Computed values

With SCAN, we obtain for yttrium monotelluride (YTe) (P-6m2, No. 187) (+2.25% equibiaxial strain in (0001), other strain components zero) a D(E) averaged from about 0.2 eV below to about 0.2 eV above E_F of 1.342 states/eV per atom, an average electron speed at the Fermi level of 2.745 10⁵ m/s, a strain-induced change in total energy of 11.02 meV atom⁻¹ and an average in-plane normal stress (+ tensile, − compressive) of 2.804 GPa. With r2SCAN, we obtain for Hf2 Ni1 (I4/mcm, No. 140) a D(E) averaged from about 0.2 eV below to about 0.2 eV above E_F of 0.783 states/eV per atom and a melting point of 1419 K. Calculations on La2Au2GeIn (P3m1) (+3% uniaxial strain along [1-100], other dimensions held) with PBEsol yield a D(E) averaged from about 0.2 eV below to about 0.2 eV above E_F of 0.719 states/eV per atom, a strain-induced change in total energy of 8.636 meV atom⁻¹ and a longitudinal stress in uniaxial tension (+) or compression (−) of 3.621 GPa. Calculations on Al2 C2 Ca3 Hf3 (P-4m2, No. 115) (under uniaxial strain of +1% in the [110] direction) with revTPSS yield a D(E) averaged from about 0.2 eV below to about 0.2 eV above E_F of 0.337 states/eV per atom. Calculations on In1 Li2 Lu1 (Fm-3m, No. 225) with LDA yield a D(E) averaged from about 0.2 eV below to about 0.2 eV above E_F of 0.225 states/eV per atom and an average electron speed at the Fermi level of 3.885 10⁵ m/s. Calculations on Pt1 S4 Ti1 (P2/m, No. 10) (keeping the CrPtS₄ lattice) with PBE (remark: doubtful) yield a D(E) averaged from about 0.2 eV below to about 0.2 eV above E_F of 0.190 states/eV per atom. Calculations on Li1 Pt2 Zr1 (Fm-3m, No. 225) (external pressure of 2 GPa) with r2SCAN yield a D(E) averaged from about 0.2 eV below to about 0.2 eV above E_F of 0.437 states/eV per atom and an average electron speed at the Fermi level of 8.162 10⁵ m/s. With PBEsol, we obtain for Ag2NiSn (Fm-3m) (on the lattice of Cu2NiSn) a D(E) averaged from about 0.2 eV below to about 0.2 eV above E_F of 0.358 states/eV per atom, an average electron speed at the Fermi level of 8.993 10⁵ m/s and a largest local spin magnetic moment μ_spin of 0.000 μB. With GFN1-xTB (tight binding), we obtain for C1 Ge1 Si2 (Pm, No. 6) a D(E) averaged from about 0.2 eV below to about 0.2 eV above E_F of 0.056 states/eV per atom. With revPBE, we obtain for C1 N1 Zr2 (P4/mmm, No. 123) (keeping the Nb₂CN lattice) a D(E) averaged from about 0.2 eV below to about 0.2 eV above E_F of 0.227 states/eV per atom. With LDA, we obtain for As1 Au1 Bi1 Br1 (R3m, No. 160) a D(E) averaged from about 0.2 eV below to about 0.2 eV above E_F of 0.131 states/eV per atom. Calculations on face-centered cubic platinum with optB88-vdW yield a D(E) averaged from about 0.2 eV below to about 0.2 eV above E_F of 1.917 states/eV per atom, an average electron speed at the Fermi level of 4.022 10⁵ m/s, a Voigt–Reuss–Hill shear modulus of 49.72 GPa, a Young's modulus (Voigt–Reuss–Hill average) of 139.8 GPa, a C11 of 300.4 GPa and a C12 of 220.6 GPa. In the lab, it shows a shear modulus of 60.8 GPa (293 K), a Young's modulus of 171 GPa (fcc, 293 K, static), a C11 of 347 GPa (cubic, single crystal, 298 K) and a C12 of 254 GPa (fcc). Calculations on B8 Cr1 Fe1 (P2/m, No. 10) (under uniaxial strain of +1.5% in the [100] direction) with PBEsol yield a D(E) averaged from about 0.2 eV below to about 0.2 eV above E_F of 0.221 states/eV per atom, a strain-induced change in total energy of 2.404 meV atom⁻¹ and a longitudinal stress in uniaxial tension (+) or compression (−) of 7.057 GPa. Calculations on Ta3Mo3N4 (P4mm) (+4.5% shear strain between [001] and [110]) with PBEsol yield a D(E) averaged from about 0.2 eV below to about 0.2 eV above E_F of 0.317 states/eV per atom, a strain-induced change in total energy of 10.31 meV atom⁻¹ and a shearing stress of 6.450 GPa. With PW91, we obtain for a sheet of HfZrVSe6 a D(E) averaged from about 0.2 eV below to about 0.2 eV above E_F of 0.673 states/eV per atom, a spin polarisation in the vicinity of the Fermi level of 37.59 % and a largest local spin magnetic moment μ_spin of 1.696 μB. Calculations on Re2Cr (P-3m1) (-1.2% biaxial strain in the (10-10) plane) with PBE yield a D(E) averaged from about 0.2 eV below to about 0.2 eV above E_F of 1.118 states/eV per atom, a strain-induced change in total energy of 6.874 meV atom⁻¹ and an average in-plane normal stress (+ tensile, − compressive) of -6.422 GPa.